TiCoAs (space group Pnma) | r2SCAN meta-GGA | formation energy: -0.76 eV per atom
Ti2CO (space group P4/mmm), no spin | DFT (PBE) | volume: 9.9 Å³ per atom
YPaSe4 (space group P2/m) | HSE06 hybrid DFT | calculated band gap: 2.10 eV
NaPF6 (space group Fm-3m) | DFT (PBE) | bulk modulus: 21 GPa
BaSiOTeSe (space group P212121) | HSE06+D3 | formation energy: -1.89 eV per atom
TiOsSi (space group P63/mmc) | DFT (PBE) | formation energy: -0.54 eV per atom
K3Nb3O6(BO3)2 (space group P31m) | r2SCAN meta-GGA | net magnetic moment: 0.00 μB per atom
SrLaReC2 (space group Pnma) | DFT (PBE) | net magnetic moment: 0.00 μB per atom
HfGe2O6 (space group P42/mnm) | HSE06 hybrid DFT | calculated band gap: 4.41 eV
Ba4Ni3O9 (space group Imm2) | r²SCAN+U | calculated band gap: 1.42 eV
CuCdCl4·4H2O (space group P-1) | r²SCAN+rVV10 | calculated least direct gap: 1.49 eV
ScRhS3 (space group P-1) | r2SCAN meta-GGA | formation energy: -1.35 eV per atom
UMn2N (space group P4/nmm) | r²SCAN+rVV10 | net magnetic moment: 0.70 μB per atom
TiFeGe (space group Pnma) | r2SCAN meta-GGA | net magnetic moment: 0.68 μB per atom
Ru2Be2Si (space group I4/mmm) | r2SCAN meta-GGA | volume: 11.3 Å³ per atom
Ba2CrTaO6 (space group R3m) | r2SCAN meta-GGA | volume: 13.8 Å³ per atom